compound & symmetry & case & experimental value & functional & result \\
\hline
hexagonal aluminum arsenide & P6$_3$mc, no. 186 & - & AlAs (F-43m): formation enthalpy = -28 kcal/mol & r2SCAN+rVV10 & formation energy -0.60 eV/atom \\
triclinic O$_{12}$P$_2$SiSn$_3$ & P1, no. 1 & - & - & r²SCAN & formation energy -2.19 eV/atom \\
monoclinic Ba$_3$PtS$_4$Se$_2$Zr & Cc, no. 9 & $\mathrm{Na_{Ba}}$ defect & - & r2SCAN, against HSE06's band edges & defect's donor level, below the conduction-band bottom 1.64 eV; defect's acceptor level, above the valence-band top 0.58 eV; defect's deepest level, from the nearer band edge 0.58 eV; peak of the defect's emission 1.18 eV; defect's classical barrier to capture 0.60 eV \\
hexagonal Au$_3$CuSi$_4$Y$_4$ & P6$_3$/mmc, no. 194 & $\mathrm{Va_{Cu}}^{0}$ defect & - & r²SCAN & change of the net moment by a vacancy 0.00 μB \\
BaCoIrAs2 & P4/nmm & neutral Ba vacancy & - & r²SCAN & change of the net moment by a vacancy 0.70 μB \\
monoclinic niobium diselenide & Pm, no. 6 & - & NbSe2 (P63/mmc): density = 6.3 g/cm³ & r2SCAN+rVV10 & density 5.13 g/cm³; cohesive energy 4.95 eV/atom; states at Fermi level 0.249 per eV per atom \\
trigonal MnNi$_5$O$_6$ & P-3m1, no. 164 & $\mathrm{Va_{Ni}}^{0}$ defect, Ni-rich & - & r2SCAN+U & formation energy 1.89 eV \\
trigonal C$_{12}$N$_6$Nb$_7$Ta$_9$ & P-31m, no. 162 & - & - & r²SCAN & volume 11.4 Å³/atom \\
orthorhombic Cs$_3$O$_5$Ta & Pnma, no. 62 & - & - & r2SCAN+rVV10 & density 5.40 g/cm³; energy above competing phases 55 meV/atom; cohesive energy 4.95 eV/atom \\
tetragonal Al$_{28}$Co$_{15}$In$_2$Ru$_{15}$ & P4/mmm, no. 123 & - & - & r²SCAN & density 7.43 g/cm³; energy above competing phases 25 meV/atom; cohesive energy 5.10 eV/atom; states at Fermi level 0.29 per eV per atom \\
PbVO3(OH) & P-1 & - & - & r2SCAN+rVV10 & formation energy -1.95 eV/atom \\
rhombohedral calcium titanate & R-3, no. 148 & (10-14)-oriented surface & - & r²SCAN & surface energy 1.00 J/m2 \\